According to rev-vdW-DF2, PbSn₂O₃ (P2₁/m, no. 11) has a volume per atom of 18.8 Å³/atom.